{"compound": "Sb-doped Σ19 (116)[11̄0] symmetric tilt grain boundary in bcc Mo", "system": "one solute atom per 0.61 nm²", "method": "RPBE", "remark": "the same calculation in r2SCAN missed its lab check", "lowest segregation energy, referenced to a substitutional site in bulk Mo (negative values favour segregation) [eV]": -1.17}
{"compound": "Mn at the Σ9 symmetric tilt GB in fcc Rh with boundary plane (221) and tilt axis [11̄0]", "system": "substituting for Rh, 1.15 solute atoms per nm²", "method": "LDA", "local magnetic moment on the Mn solute [μB]": 2.81}
{"compound": "substitutional fluorine impurity (F_O) in an amorphous oxide of Ga and Zn in the atomic ratio 1:5", "system": "mean over sites", "method": "HISS", "remark": "a learned potential made the glass; not checked against measurements; a lower hop is often missed; one hop doesn't show how mobile it is", "minimum migration barrier for a single F hop in the +1 charge state [eV]": 1.49}
{"compound": "AlN (aluminum nitride)", "system": "complex formed by a substitutional Ti impurity at the Al site and a substitutional Li impurity at the Al site, charge 0, spin 1/2, about Cs symmetry, nucleus: N with 4 Al at 1.89 to 1.91 Å, 2.88 Å from the atom with the most spin, mean of 2 alike", "method": "r2SCAN on HSE06 geometries", "¹⁴N nuclear quadrupole coupling constant [MHz]": 0.21, "net unpaired spin inside the atomic Voronoi polyhedron [electrons]": 0.046}
{"compound": "SiO₂(101) (α-cristobalite, 4.9 single silanols/nm²)", "system": "reaction O-SiHCl2* + H2O2 → O-SiHCl(OOH)* + HCl (co-reactant's ligand exchange; following O-H* + SiHCl3 → O-SiHCl2* + HCl; the grafted Si is bonded to one O of the surface), 1.63 nm² cell", "method": "transition-state theory on HSE06-D3(BJ)//r2SCAN+rVV10", "remark": "r2SCAN+rVV10 missed its lab check on barriers; a higher saddle may lie on the way", "log10 surface reaction rate constant (s⁻¹, from the adsorbed state, 300 °C)": 6.0, "log10 surface reaction rate constant (s⁻¹, from the adsorbed state, 400 °C)": 6.7}
{"compound": "RuCp2 adsorbed on Al-terminated RuAl(100) precovered with 2.5 (Cp) per nm²", "system": "1.61 nm² cell", "method": "RPBE//rev-vdW-DF2", "remark": "the same calculation in rev-vdW-DF2 missed its lab check on clean surfaces", "E_ad (negative = bound) [eV]": 0.54, "coverage-induced change in adsorption energy from the clean surface (positive if weaker) [eV]": 0.37}
{"compound": "a single Mg adatom on Fe(100)", "method": "RPBE", "minimum adatom–Fe distance in the ground-state adsorption geometry [Å]": 2.75, "perpendicular height over the clean surface's highest atom, in the most favorable site [Å]": 1.75, "QTAIM (Bader) charge at the minimum-energy site [e]": 0.94, "adatom local spin magnetic moment, magnitude, by Hirshfeld analysis at the energetically most favourable site [μB]": 0.14}
{"compound": "α-Al₂O₃ (surface orientation (11̄02), no adsorbates)", "system": "ordered monolayer of the amine C10H6F17N (R-NH2 → RNH2*, R = 1H,1H,2H,2H-perfluorodecyl), 2.05 molecules per nm², 1 per cell", "method": "rev-vdW-DF2", "number of gauche dihedrals in the tail chains [per cell]": 0, "average number of bonds anchoring the adsorbate to the surface [per molecule]": 1, "N–Al adsorption bond length (N of the molecule, Al of the surface) [Å]": 2.01}
{"compound": "reaction of GeCl₃I with HI to form GeCl₂I₂ and HCl in the gas phase", "method": "PW6B95-D3(BJ)//ωB97X-D3(BJ)", "remark": "the same calculation in ωB97M-V missed its lab check on activation energies", "ΔH‡(298 K) relative to separated reactants on the singlet surface [kJ/mol]": 124.9}
{"compound": "hydroxylated (1̄11)-oriented monoclinic ZrO₂ surface with 4.5 × 10¹⁴ bridging OH/cm²", "system": "band of the rock of CH3 bonded to Si (mixed with the antisymmetric Si-C stretch of CH3 bonded to Si; the lower in wavenumber of 2 such; 2 modes per cell) at the reacting site after the step O-H* + SiMe3(NMe2) → O-SiMe3* + HNMe2, 1.3 nm² cell", "method": "PBEsol", "remark": "such values missed their lab check in r2SCAN+rVV10; the product may have lower forms", "harmonic vibrational frequency (intensity-weighted average) [cm-1]": 732}
{"compound": "hydrogen-terminated germanium (110) with one Ge-H bond per top-layer atom", "system": "etch step (*Ge)(*GeH)2GeH + NF2(g) → (*Ge)(*GeH)2Ge• + NHF2(g) (NF2• taking H), 1.36 nm² cell", "method": "r2SCAN+rVV10", "N-H distance at the transition state (a bond that the reaction forms) [Å]": 1.48, "scissile Ge–H bond length in the transition structure [Å]": 1.67, "TS imaginary frequency (lower bound) [cm-1]": 916}
{"compound": "HfZrO4", "space_group": "Pc", "system": "N on O's site next to Si on Hf's site, polar orthorhombic phase, Hf and Zr in alternate (001) planes, charge +2, spin 1/2, on the O site with 2 Hf and 2 Zr at a mean 2.19 Å, about C1 symmetry, nucleus: O with 1 Si at 1.64 Å, 1 Hf at 2.16 Å and 1 Zr at 2.41 Å, 2.54 Å from the atom with the most spin", "method": "HSE06", "¹⁷O A-tensor eigenvalue of smallest magnitude [MHz]": -1.64, "intermediate-magnitude principal value of the ¹⁷O hyperfine tensor [MHz]": -1.91, "oxygen-17 hyperfine interaction tensor eigenvalue farthest from zero [MHz]": -10.8, "core spin-polarisation contribution to A_iso(¹⁷O) [MHz]": 2.15}